amorphous Ga-Zn-O with Ga:Zn = 1:5, Zn atom (neighbours O at 1.94, 1.95 and 1.98 Å; H at 1.64 Å; nearest metal Zn at 2.59 Å; 1.64 Å from the defect) at interstitial H (charge -1; as H on metal; nearest metals Zn at 1.6 Å, Zn at 1.7 Å, Zn at 2.4 Å, Zn at 2.4 Å and Zn at 3.0 Å)
functional: DFT (r2SCAN)
remark: such values missed their lab check; a learned potential made the glass; usually not the lowest form at this charge
nuclear quadrupole coupling constant C_Q of ⁶⁷Zn: 14.5 MHz
quadrupole asymmetry parameter η: 0.21

IGZO (P2/m), Al-for-Zn substitution paired with an In vacancy (Al_{Zn}–V_{In}), cations ordered, In site, first shell of 6 O with mean distance 2.19 Å, m_tot = 2 μB at q = 0 and 1 μB at q = -1
functional: hybrid DFT (HSE06)
remark: one charge is never the lowest (negative U); the same atoms are lower as another defect; the spin is unsure; the carrier changes its orbital on the way; from an extrapolated curve; such barriers missed their lab check, and real ones can be far lower
classical electron-capture energy barrier from the crossing of the configuration-coordinate curves, initial charge 0: 0.14 eV
Marcus activation energy for electron capture by the defect in charge state 0: 0.22 eV
classical hole trapping barrier from configuration-coordinate potential energy curves, defect charge -1 before capture: 0.04 eV
ΔE_b for h⁺ capture (Marcus), initial charge state -1: 0.04 eV

*CH3OH → *CH2OH + *H on the Si/Ti-terminated Ti5Si3(0001) facet
functional: rev-vdW-DF2
remark: not checked against measurements; the program warned about an electronic state
ΔE_rxn (species adsorbed separately): -1.76 eV

rhombohedral lanthanum aluminate, N-for-O substitution (N_{O}), μ_tot(q = +3) = 0 μB, μ_tot(q = +2) = 1 μB, q = +2 in a metastable atomic configuration
functional: HISS
remark: it has rearranged away from the named sites; one charge is never the lowest (negative U); this method missed its lab check
(3+/2+) level relative to the valence band maximum: 5.08 eV
(3+/2+) level's depth below the conduction band minimum: 1.08 eV